Calculated properties

* Y2ScCu3 (P4/mmm): BEEF-vdW formation energy -0.3 eV/atom
* B3N2As (#156), on the lattice of B3N2P: PBEsol density of states within about 0.2 eV of the Fermi level 0.095 states/eV per atom
* BaSr2CaSe4 (#10), -3% uniaxial strain along [100], other dimensions held: PBEsol (remark: without LO-TO splitting) highest zone-center phonon frequency 193 cm-1
* ReNi2 (Cmcm): LDA density of states within about 0.2 eV of the Fermi level 0.733 states/eV per atom
* Hf3ZrV4Ge4 (I4mm): r2SCAN formation energy -0.7 eV/atom
* TiZrBi (I4/mmm): r2SCAN lattice constant a 4.200 Å, lattice constant c 15.19 Å, density 8.628 g/cm³, mean distance to the nearest neighbour 2.900 Å, mean distance from Bi to its 9 nearest neighbours 3.024 Å
* CaPtSiGe2 (I4mm): MS2 (remark: doubtful: it includes the strain energy of another functional's geometry) formation energy -0.5 eV/atom
* Si2CN4 (Aea2): r2SCAN+D3(BJ)-ATM volume 13 Å³/atom